First-principles data

InS (Pnnm), Zn-for-In substitution (ZnIn) | the study of a defect in DD-RSH-CAM (with r²SCAN's lattice and size correction) | DD-RSH-CAM donor ionization energy 1.62 eV | acceptor charge transition level (CTL) of the defect above EV in DD-RSH-CAM 0.79 eV | depth of the deepest CTL from the closest band edge (DD-RSH-CAM functional) 0.79 eV